First-principles data

Task: estimate the HSE06 result for the C_i-B_C associate in C (carbon) in Fd-3m, No. 227 (charge 0, spin 1/2, about Cs symmetry, nucleus: C with 3 C at 1.53 to 1.55 Å and 1 B at 1.57 Å, 2.29 Å from the atom with the most spin, mean of 2 alike).
Answer: isotropic ¹³C hyperfine coupling a 34.0 MHz, axial ¹³C hyperfine coupling b (A∥ = a + 2b) 3.88 MHz, net spin on the atom (in its Voronoi cell) 0.033 electrons, net s spin on the atom (in its PAW sphere) 0.004 electrons and net p spin on the atom (in its PAW sphere) 0.018 electrons

Q: What does HSE06 give for the P_C-Cl_C associate in 4H-silicon carbide in P63mc, No. 186 (4H polytype, charge -1, spin 1/2, on the hexagonal site of C and the quasi-cubic site of C, about C1 symmetry, nucleus: C with 4 Si at 1.86 to 1.89 Å, 4.42 Å from the atom with the most spin) (remark: probably depends on the cell's size)?
A: The isotropic ¹³C hyperfine coupling a is 24.2 MHz, the axial ¹³C hyperfine coupling b (A∥ = a + 2b) is 0.82 MHz, the net spin on the atom (in its Voronoi cell) is 0.011 electrons, the net s spin on the atom (in its PAW sphere) is 0.003 electrons and the net p spin on the atom (in its PAW sphere) is 0.004 electrons.

Q: What does PBEsol on HSE06 geometries give for the Y_Al-C_N associate in AlN (aluminum nitride) (charge 0, spin 1/2, about C3v symmetry, nucleus: C with 3 Al at 1.94 Å and 1 Y at 2.22 Å, part of the defect and with the most spin)?
A: The isotropic ¹³C hyperfine coupling a is 44.6 MHz, the axial ¹³C hyperfine coupling b (A∥ = a + 2b) is 56.7 MHz and the net spin on the atom (in its Voronoi cell) is 0.636 electrons.

Q: What does PBEsol on HSE06 geometries give for C_O in rutile tin dioxide in P42/mnm, No. 136 (charge +3, spin 1/2, about C1 symmetry, nucleus: C with 2 O at 1.37 to 1.38 Å and 1 Sn at 2.18 Å, part of the defect and with the most spin) (remark: this charge is never the stable one; a lower, rearranged state exists)?
A: The isotropic ¹³C hyperfine coupling a is 72.3 MHz, the axial ¹³C hyperfine coupling b (A∥ = a + 2b) is 41.9 MHz and the net spin on the atom (in its Voronoi cell) is 0.409 electrons.